First-principles data

Q: What does r2SCAN give for Ca$_{4}$Al$_{6}$WO$_{16}$ (#217)?
A: The mean Bader charge (Ca) is 1.65 e, the mean Bader charge (Al) is 2.57 e, the mean Bader charge (W) is 2.91 e and the mean Bader charge (O) is -1.56 e.

Q: What does r2SCAN give for Rb$_{3}$CdH$_{5}$ (#140)?
A: The mean Bader basin volume (Rb) is 29.8 Å³, the mean Bader basin volume (Cd) is 25.2 Å³ and the mean Bader basin volume (H) is 15.5 Å³.

Q: What does r2SCAN+rVV10 give for BaCaPdZn (#160)?
A: The electrons per atom (filled shells, Ba 5p) is 6.0, the band centre from the Fermi level (filled shells, Ba 5p) is -14.39 eV, the electrons per atom (filled shells, Pd 4d) is 9.7, the band centre from the Fermi level (filled shells, Pd 4d) is -3.17 eV, the electrons per atom (filled shells, Zn 3d) is 10 and the band centre from the Fermi level (filled shells, Zn 3d) is -7.51 eV.

Task: estimate the r2SCAN result for CaMgSi$_{2}$ (#62).
Answer: states at the Fermi level per eV per atom of its element (Ca 3d) 0.26 and states at the Fermi level per eV per atom of its element (Si 3p) 0.15

Q: What does r2SCAN give for ScPtSi (Pnma)?
A: The mean Bader charge (Sc) is 1.66 e, the mean Bader charge (Pt) is -2.01 e and the mean Bader charge (Si) is 0.35 e.

Task: estimate the r2SCAN+rVV10 result for CaEuI$_{4}$ (#10).
Answer: electron mass (along b) 0.43 m_e, electron mass (at 15° from the normal to the bc plane) 0.65 m_e and electron mass (at 15° from c) 1.0 m_e

Task: estimate the r2SCAN+rVV10 result for ScPoBr (#59).
Answer: field gradient Vzz (Sc) 2.02 ×10²¹ V/m², field gradient's asymmetry (Sc) 0.02, quadrupole coupling size (Sc) 10.8 MHz, highest NQR line (Sc) 2.30 MHz, field gradient Vzz (Po) 9.51 ×10²¹ V/m² and field gradient's asymmetry (Po) 0.75

Q: What does r2SCAN+rVV10 shifted to the HSE06 gap give for Rb$_{6}$SnBr$_{8}$ (#148)?
A: The onset of direct absorption at 1 per μm is 4.35 eV, the theoretical onset above band gap is 0.08 eV, the onset of direct absorption at 10 per μm is 4.35 eV, the direct absorption at 589 nm is 0.00 per μm and the efficiency of an ideal solar cell 0.5 μm thick by direct absorption is 0.0 %.

Task: estimate the r2SCAN+rVV10 shifted to the HSE06 gap result for monoclinic Br₂Te₂U (C2/m, No. 12).
Answer: refractive index at 589 nm (at 56° from c) 2.61, refractive index at 589 nm (along b) 2.64 and refractive index at 589 nm (at 33° from a) 4.02

Q: What does r2SCAN give for BiGaRuO$_{6}$ (#102)?
A: The electron density of states mass is 0.45 m_e, the effective density of conduction states at 300 K is 7.6e+18 per cm³, the distance to the next conduction band of its spin is 0.00 eV, the hole mass is 1.4 m_e, the hole density of states mass is 5.2 m_e and the effective density of valence states at 300 K is 3e+20 per cm³.

Q: What does r2SCAN + spin-orbit coupling give for C$_{12}$H$_{10}$N$_{2}$O$_{5}$ (#2)?
A: The valence spin splitting is 0.00 meV, the valence spin splitting coefficient α is 0.00 eV Å, the conduction spin splitting is 0.00 meV and the conduction spin splitting coefficient α is 0.00 eV Å.

Q: What does r2SCAN give for PtAu$_{3}$ (#166)?
A: The theoretical band gap is 0.00 eV.

Task: estimate the r2SCAN result for Au3SnP7 (P21/m).
Answer: mean Bader basin volume (Au) 22.8 Å³, mean Bader basin volume (Sn) 18.8 Å³ and mean Bader basin volume (P) 18.1 Å³

Q: What does r2SCAN+rVV10 give for LaYBiI$_{2}$ (#156)?
A: The volume is 37.6 Å³ per atom.

Task: estimate the r2SCAN+rVV10 result for Ti$_{3}$Te$_{2}$ (#139).
Answer: absorption of a small sphere in water (400 to 700 nm) 12 μm²/μm³ and absorption of a small sphere in water (700 to 1350 nm) 4.9 μm²/μm³

Task: estimate the r2SCAN result for Hf$_{4}$CuSi$_{3}$ (#25).
Answer: plasma frequency 3.71 eV, rms Fermi velocity 4.36 ×10⁵ m/s, resistivity times mean free path 16.2 ×10⁻¹⁶ Ω m², lowest plasma frequency 2.60 eV, highest plasma frequency 4.50 eV and resistivity times mean free path along best axis 11.2 ×10⁻¹⁶ Ω m²

Q: What does r2SCAN give for Na(O2)2 (P4/mbm)?
A: The quadrupole coupling size (O) is 11.9 MHz and the highest NQR line (O) is 3.26 MHz.

Q: What does r2SCAN+rVV10 give for C$_{4}$H$_{6}$ClN$_{3}$O$_{4}$ (#14)?
A: The mean Bader charge (C) is 0.71 e, the mean Bader charge (H) is 0.34 e, the mean Bader charge (O) is -1.05 e, the mean Bader charge (N) is -1.32 e and the mean Bader charge (Cl) is 3.31 e.

Q: What does r2SCAN give for BaSc$_{4}$Al$_{5}$ (#123)?
A: The interband ε2 (0.5 eV) is 28, the interband ε2 (0.75 eV) is 26, the interband ε2 (1 eV) is 28, the interband ε2 (1.25 eV) is 31, the interband ε2 (1.5 eV) is 29 and the interband ε2 (2 eV) is 24.

Task: estimate the r2SCAN result for LaAuAs (#194).
Answer: permittivity at 633 nm (ε1) 6.4 and permittivity at 633 nm (ε2) 13

Task: estimate the r2SCAN result for CaTiNbIr$_{2}$ (#119).
Answer: volume 20.0 Å³ per atom

Task: estimate the r2SCAN result for MgHg$_{2}$F$_{6}$ (#136).
Answer: nearest neighbours (Mg–F) 1.99 Å and nearest neighbours (Hg–F) 2.26 Å

Q: What does r2SCAN give for LiNiNp2S5 (Cmc21)?
A: The magnetisation is 0.35 T and the spin polarisation at Fermi level is 67 %.

Task: estimate the r2SCAN result for CsRbNbF$_{6}$ (#163).
Answer: mean Bader basin volume (Cs) 38.4 Å³, mean Bader basin volume (Rb) 28.9 Å³, mean Bader basin volume (Nb) 11.0 Å³ and mean Bader basin volume (F) 18.1 Å³